formula, space group, functional, electrical resistivity of a square nanowire 8 nm wide at 300 K [μΩ cm]
YIn₂, Cmmm, PBEsol, 33.7
CaCuSbF, P4/nmm, PBEsol, 30.1
MgTi2CdC, P3m1, PBEsol, 22.0
La₃RhIn₅, P-62m, PBEsol, 98.0
Zr₆NiTe₂, P-62m, PBEsol, 20.9
LaRuRhSi2, I-4m2, PBEsol, 18.2
ScCoGa₅, P4/mmm, PBEsol, 24.3
ScCuSn, P6₃mc, PBEsol, 50.5
Ni₃Sb, I4/mmm, PBEsol, 19.4
NaHgBi, F-43m, PBEsol, 77.5
PtCuBe₃Zn, R3m, PBEsol, 22.5
LuCuSn, P6₃mc, PBEsol, 46.8